Calculated properties

bare Ru(0001) slab, reaction [C4H9S]* + Ru(cymene)(chd) → [C4H9S]Ru(cymene)* + chd (Ru(cymene)(chd) = (1,3-cyclohexadiene)(p-cymene)ruthenium) at a full inhibitor layer of butanethiol (bound by BuSH → C4H9S* + ½ H2; 5.7 per nm²), 1.57 nm² periodic slab, gas held at 10 Pa by transition-state theory on rev-vdW-DF2//r2SCAN+rVV10 (remark: not checked against measurements; from a constrained structure, not a true saddle; with estimated vibrations) → log10 of the rate constant from the adsorbed state in s⁻¹ at 250 °C -65.9
clean TiN(100), reaction Ru(C6H6)(chd) → Ru(chd)* + C6H6* (Ru(C6H6)(chd) = (benzene)(1,3-cyclohexadiene)ruthenium) at a full inhibitor layer of acetylacetone (enol) (bound by Hacac → C5H7O2* + ½ H2; 3.4 per nm²), 1.78 nm² periodic slab, gas held at 10 Pa by transition-state theory on rev-vdW-DF2//r2SCAN+rVV10 (remark: not checked against measurements; a structure isn't fully relaxed; a surface atom is drawn up, over an unknown barrier; from a constrained structure, not a true saddle; its electronic state is in doubt; with estimated vibrations) → log10 of the rate constant from the adsorbed state in s⁻¹ at 250 °C -47.3
bare Mo(110) slab, reaction [C4H9S]* + MoCl5 → Cl* + [C4H9S]MoCl4* at a full inhibitor layer of butanethiol (bound by BuSH → C4H9S* + ½ H2; 5.9 per nm²), 1.54 nm² periodic slab, gas held at 10 Pa by transition-state theory on rev-vdW-DF2//r2SCAN+rVV10 (remark: not checked against measurements; each molecule is taken to wait as the bound ion; from a constrained structure, not a true saddle; the adsorbed precursor is ionized, so this holds only at about one per cell; the rate leaves out the wait in a deeper state, so may be far too fast; the top may be a constrained point on the way into the layer; with estimated vibrations) → log10 of the rate constant from the adsorbed state in s⁻¹ at 400 °C -10.5
bare W(110) slab, reaction SiH3(NSi2H6) → SiH2(NSi2H6)* + H* at a full inhibitor layer of (dimethylamino)trimethylsilane (bound by SiMe3(NMe2) → SiC5H14N* + ½ H2; 2.0 per nm²), less one molecule per cell,, 1.48 nm² periodic slab, gas held at 10 Pa by transition-state theory on optB88-vdW//r2SCAN+rVV10 (remark: not checked against measurements; with estimated vibrations) → log10 of the rate constant from the adsorbed state in s⁻¹ at 250 °C 12.6
bare Cu(111) slab, reaction [C6H6N]* + SiH2I2 → I* + [C6H6N]SiH2I at a full inhibitor layer of aniline (bound by aniline → C6H6N* + ½ H2; 5.4 per nm²), 1.48 nm² periodic slab, gas held at 10 Pa by transition-state theory on rev-vdW-DF2//r2SCAN+rVV10 (remark: not checked against measurements; a lower path may exist; from a constrained structure, not a true saddle; with estimated vibrations) → log10 of the rate constant from the adsorbed state in s⁻¹ at 400 °C -21.4
amorphous Si$_3$N$_4$ with 4.3×10¹⁴ cm⁻² NH$_2$ and 4.3×10¹⁴ cm⁻² NH, reaction N-H* + Ru(tmm)(CO)3 → N-Ru(CO)3(tmm·H)* (Ru(tmm)(CO)3 = tricarbonyl(trimethylenemethane)ruthenium) at a full inhibitor layer of hexafluoroacetylacetone (enol) (bound by Hhfac + NH2* → C5HO2F6* + NH3; 1.7 per nm²), 1.16 nm² periodic slab, gas held at 10 Pa by transition-state theory on optB88-vdW//r2SCAN+rVV10 (remark: not checked against measurements; from a constrained structure, not a true saddle; its edge-sharing tetrahedra may be unusually reactive; one patch of a glass that a learned potential made; the slab has a lower form; with estimated vibrations) → log10 of the rate constant from the adsorbed state in s⁻¹ at 250 °C -13.0
hydroxylated m-ZrO$_2$($\bar{1}$11), bridging OH coverage 4.5 nm⁻², reaction Ru(tmm)(CO)3 → Ru(tmm)(CO)2* + CO (Ru(tmm)(CO)3 = tricarbonyl(trimethylenemethane)ruthenium) at a full inhibitor layer of bis(dimethylamino)dimethylsilane (bound by SiMe2(NMe2)2 + H* → SiC4H12N* + C2H7N; 2.3 per nm²), 1.33 nm² periodic slab, gas held at 10 Pa by transition-state theory on ωB97M-V//r2SCAN+rVV10 (remark: not checked against measurements; from a constrained structure, not a true saddle; the reference layer relaxed to a lower form; with estimated vibrations) → log10 of the rate constant from the adsorbed state in s⁻¹ at 250 °C -44.7
amorphous Al$_2$O$_3$ surface with an OH density of 7.2 nm⁻², reaction C3H9Si* + H2 → C3H10Si + H* at a full inhibitor layer of chlorotrimethylsilane (bound by SiMe3Cl + H* → SiC3H9* + HCl; 2.7 per nm²), 1.11 nm² periodic slab, gas held at 10 Pa by transition-state theory on HSE06-D3(BJ)//r2SCAN+rVV10 (remark: r2SCAN+rVV10 missed its lab check on layers' densities and losses; one patch of a glass that a learned potential made; the slab has a lower form; with estimated vibrations) → log10 of the rate constant from the adsorbed state in s⁻¹ at 250 °C -10.7
amorphous SiO$_2$ surface with an OH density of 4.1 nm⁻², reaction O-H* + Mo(cht)(CO)3 → O-Mo(CO)3(cht·H)* (Mo(cht)(CO)3 = tricarbonyl(cycloheptatriene)molybdenum) at a full inhibitor layer of acetic acid (bound by AcOH + OH* → C2H3O2* + H2O; 3.4 per nm²), 1.45 nm² periodic slab, gas held at 10 Pa by transition-state theory on optB88-vdW//r2SCAN+rVV10 (remark: not checked against measurements; one patch of a glass that a learned potential made; the slab has a lower form; with estimated vibrations) → log10 of the rate constant from the adsorbed state in s⁻¹ at 250 °C -4.3
amorphous HfO$_2$ surface with an OH density of 6.7 nm⁻², reaction PH3 → PH2* + H*, 1.19 nm² periodic slab, gas held at 10 Pa by transition-state theory on HSE06-D3(BJ)//r2SCAN+rVV10 (remark: r2SCAN+rVV10 missed its lab check on sticking probabilities; a lower path may exist; one patch of a glass that a learned potential made; other bonds change too; with estimated vibrations) → log10 of the rate constant from the adsorbed state in s⁻¹ at 250 °C -7.0
amorphous Si$_2$N$_2$O substrate exposing 1.7 NH$_2$, 3.4 OH and 3.4 NH sites per square nanometer, reaction aniline → NHPh* + H* (by N-H scission, opening one of the surface's Si-N bonds), 1.18 nm² periodic slab, gas held at 10 Pa by transition-state theory on ωB97M-V//r2SCAN+rVV10 (remark: r2SCAN+rVV10 missed its lab check on sticking probabilities; its edge-sharing tetrahedra may be unusually reactive; one patch of a glass that a learned potential made; the slab has a lower form; with estimated vibrations) → log10 of the rate constant from the adsorbed state in s⁻¹ at 250 °C -4.8
amorphous Ta$_2$O$_5$ surface with an OH density of 4.7 nm⁻², reaction C4H12NSi* + H2O → C4H13NOSi + H* at a full inhibitor layer of bis(dimethylamino)dimethylsilane (bound by SiMe2(NMe2)2 + H* → SiC4H12N* + C2H7N; 3.1 per nm²), 1.27 nm² periodic slab, gas held at 10 Pa by transition-state theory on rev-vdW-DF2//r2SCAN+rVV10 (remark: r2SCAN+rVV10 missed its lab check on layers' densities and losses; a higher saddle may lie on the way; one patch of a glass that a learned potential made; the slab has a lower form; with estimated vibrations) → log10 of the rate constant from the adsorbed state in s⁻¹ at 250 °C -2.8
bare Co(0001), reaction Hf(NMe2)4 → Hf(NMe2)3* + NMe2* (Hf(NMe2)4 = tetrakis(dimethylamido)hafnium) at a full inhibitor layer of butanethiol (bound by BuSH → C4H9S* + ½ H2; 6.1 per nm²), less one molecule per cell,, 1.47 nm² cell, gas at 10 Pa by transition-state theory on rev-vdW-DF2//r2SCAN+rVV10 (remark: not checked against measurements; a structure isn't fully relaxed; a surface atom is drawn up, over an unknown barrier; from a constrained structure, not a true saddle; with estimated vibrations) → log10 of the rate constant from the adsorbed state in s⁻¹ at 250 °C -38.8
Si(100)-2×1:Cl, with a single Cl on every dimer atom, reaction PH3 → PH2* + H* (opening one of the surface's Si-Si bonds), 1.18 nm² periodic slab, gas held at 10 Pa by transition-state theory on optB88-vdW//r2SCAN+rVV10 (remark: r2SCAN+rVV10 missed its lab check on sticking probabilities; with estimated vibrations) → log10 of the rate constant from the adsorbed state in s⁻¹ at 250 °C -6.9
Ge(100)-2×1:H, with a single H on every dimer atom, reaction Ge-H* + SiH3Cl → Ge-SiH3* + HCl, 1.28 nm² periodic slab, gas held at 10 Pa by transition-state theory on ωB97M-V//r2SCAN+rVV10 (remark: r2SCAN+rVV10 missed its lab check on sticking probabilities; with estimated vibrations) → log10 of the rate constant from the adsorbed state in s⁻¹ at 250 °C -5.1
amorphous TiO$_2$ surface with an OH density of 4.1 nm⁻², reaction [C6H5N]H* + Ti(NMe2)4 → [C6H5N]Ti(NMe2)3* + HNMe2 (Ti(NMe2)4 = tetrakis(dimethylamido)titanium) at a full inhibitor layer of aniline (bound by aniline + OH* → C6H6N* + H2O; 2.7 per nm²), 1.46 nm² periodic slab, gas held at 10 Pa by transition-state theory on optB88-vdW//r2SCAN+rVV10 (remark: not checked against measurements; one patch of a glass that a learned potential made; with estimated vibrations) → log10 of the rate constant from the adsorbed state in s⁻¹ at 250 °C -3.3